| compound | system | method | remark | radius of the largest interstitial hole, to the nearest nucleus [Å] |
|---|---|---|---|---|
| Σ59 (7-13)[11-2] symmetric tilt grain boundary in CsCl-type IrAl | - | r²SCAN | - | 2.22 |
| the Σ9 (221)[1-10] symmetric tilt grain boundary in CsCl-type NiAl | - | r²SCAN | a lower structure may exist | 2.11 |
| Σ = 19 (116)[1-10] symmetrical tilt GB in fcc Cu | - | r²SCAN | a lower structure may exist; may depend on the cell's size | 1.91 |
| Σ37 (610)[001] symmetric tilt grain boundary in bcc Mo | - | r²SCAN | - | 2.33 |
| Σ11 (332)[1-10] symmetric tilt grain boundary in diamond-cubic Si | - | r²SCAN | may depend on the cell's size | 2.64 |
| the (22-41)[1-100] symmetric tilt grain boundary in hcp Ru | - | r²SCAN | - | 2.04 |
| Σ25 (534)/[11-2] symmetric tilt boundary in fcc aluminum | - | r²SCAN | - | 2.32 |
| (031) twin boundary in C54 TiSi2 | with a the shortest axis and c the longest | r²SCAN | - | 1.95 |